Computed values

| compound | symmetry | case | theory | remark | result |
|---|---|---|---|---|---|
| InCu2Ca(001) surface | Pmma | 14.3 Å film | r2SCAN meta-GGA | - | DOS near EF (about ±0.2 eV) 0.510 states/eV per atom |
| Ti8Ge4AlSnPb2 | C2/m | - | HSE06 hybrid DFT | doubtful: the cell and its end members may not have kept one structure | energy relative to the composition-weighted average of Ti4Ge2SnPb and Ti4Ge2AlPb in their P2/m forms 3.526 meV/atom |
| Nb2Hf2CN3 | P4/mmm | Hf-site Mo (next to 6 N), 1 in 8 | HSE03 | - | DOS near EF (about ±0.4 eV) 0.300 states/eV per atom |
| Zn7CdS8 | Pm | Zn-site Hg (site 4 of 7), 1 in 14 | DFT (PBEsol) | - | calculated widest band gap in the vicinity of the Fermi level 1.615 eV; calculated gap between the highest occupied and lowest unoccupied levels 1.615 eV |
| Ti5Ge3 | P63/mcm | Ti-site vanadium (8-fold site), 1 in 20 | DFT (PBEsol) | - | DOS near EF (about ±0.4 eV) 0.741 states/eV per atom |
| ZnK2Br4 | P21/m | Zn-site Cu, 25% Cu | DFT (PBEsol) | - | total spin moment ms of the cell 1 μ_B; largest local magnetic moment (spin contribution) 0.414 μ_B |
| AuFr4Br3 | Cmmm | neutral vacant Br site (site 2 of 2), 32-atom cell | HSE06 hybrid DFT | - | calculated widest band gap in the vicinity of the Fermi level 2.894 eV; calculated gap between the highest occupied and lowest unoccupied levels 0.369 eV; total spin moment ms of the cell 1 μ_B; largest local magnetic moment (spin contribution) 0.021 μ_B |
| CoRh(101) surface | P4/mmm | 10.5 Å film | DFT-LDA | doubtful: it includes the strain energy of another functional's geometry | specific surface energy 2.54 J m⁻² |
| SnPdSe4 | C2/m | 2D form, 1 layer | r2SCAN+D3(BJ) | - | electron affinity χ 5.21 eV |
| Y3Pd4Ga4 | C2/m | Pb substituting for Ga, 1 in 12 | r2SCAN meta-GGA | - | energy of substitution 0.98 eV |
| chalcopyrite SnZnAs2 | - | Sn-site Si, 1 in 8 | r2SCAN meta-GGA | - | energy of substitution 0.11 eV |
| TaPt8 | I4/mmm | (110) surface, 5.9 Å film | DFT (PBEsol) | - | specific surface energy 2.04 J m⁻² |
| Sn8CuY4 | Pmm2 | Y-site Lu (site 2 of 4), 1 in 8 | r2SCAN meta-GGA | - | energy of substitution 0.43 eV |
| Sn2Pb4S3Se3 | P1 | Pb-site Ge (site 4 of 4), 1 in 8 | r2SCAN meta-GGA | - | energy of substitution 1.10 eV |
| BaGeOsO6 | P312 | (11-20) surface, 7.7 Å film | r2SCAN+rVV10 | - | calculated minimum direct energy gap 0.993 eV |
| ZnRh2Sr3 | R-3c | Sr-site La, 1 in 12 | AM05 | doubtful: it includes the strain energy of another functional's geometry | energy of substitution -0.77 eV |
| V4Ca3Sr3O14 | Cmmm | - | r2SCAN meta-GGA | - | calculated density 4.751 g/cm³; average nearest-neighbor distance 2.048 angstrom; unit cell dimension a 5.343 angstrom; length of lattice vector b 19.86 angstrom; c 5.342 angstrom; mean interatomic distance between strontium and its 9 nearest neighbouring atoms 2.635 angstrom |
| AgBiF5 | C2/c | Cu substituting for Ag, 1 in 4 | HSE06 hybrid DFT | doubtful: the cells may be in different spin or electronic states, so their differences needn't come from the stated change | energy of substitution -3.70 eV |
| Au6Sr2Ge3 | P31m | neutral vacant Au site (3-fold site), 33-atom cell, from the pure elements | HSE06 hybrid DFT | doubtful: it includes the strain energy of another functional's geometry | E_form 1.30 eV |
| Mn2FeGe | - | (110) film, about 8 Å thick | HSE06 hybrid DFT | - | DOS near EF (about ±0.2 eV) 0.295 states/eV per atom; spin polarization near the Fermi level 10.12 %; largest local magnetic moment (spin contribution) 3.900 μ_B |
| Hf4Zr3N8 | C2/m | neutral Zr vacancy (site 1 of 2), 30-atom cell, from the pure elements | r2SCAN meta-GGA | - | E_form 4.05 eV |
| AgYS2(100) surface | C2 | 13.3 Å film | r2SCAN+D3(BJ)-ATM | - | E_vac − E_VBM 6.26 eV |
| Ba4GeTeIBr | P2/m | - | SCAN | - | calculated band-gap energy 0.17 eV |
| Pt4S4SeTe3 | Cm | S-site P (site 1 of 3), 1 in 12 | PET-OMat-S+D3(BJ) (machine-learned potential) | - | energy of substitution 0.25 eV |